Simulation summary

We ran PET-MAD-S 1.6 (machine-learned potential) on Sn2SiN4 in P21/m, No. 11 and found that its G_H is 47.28 GPa, its VRH Young's modulus is 128.9 GPa, its highest Γ-point phonon frequency of the simulation cell is 954.7 cm^-1, its ΔE_mix vs. P63/m Si3N4 and P63/m Sn3N4 is 90.97 meV per atom, its Poisson's ratio (Voigt–Reuss–Hill average) is 0.364 and its theoretical Vickers hardness (H_v, empirical model) is 7.139 GPa.

When Ca2CdS3 in Immm is calculated with PBEsol, the G_H is 15.89 GPa, the VRH Young's modulus is 43.49 GPa, the Poisson's ratio (Voigt–Reuss–Hill average) is 0.368, the polycrystalline longitudinal sound velocity is 4.660 km s⁻¹ and the aggregate shear-wave velocity V_S is 2.127 km s⁻¹.

When Y2SeH4 in R-3m, No. 166 is calculated with MACE-MPA-0 (machine-learned potential), the G_H is 56.47 GPa, the VRH Young's modulus is 135.6 GPa, the C11 is 172.0 GPa, the C12 is 45.38 GPa, the C13 is 21.65 GPa and the C33 is 160.4 GPa.

When Ti2V3CN4 in P-6m2, No. 187 is calculated with PET-OMat-S (machine-learned potential), the G_H is 186.4 GPa, the VRH Young's modulus is 463.9 GPa, the C11 is 582.0 GPa, the C12 is 152.8 GPa, the C13 is 123.9 GPa and the C33 is 767.8 GPa.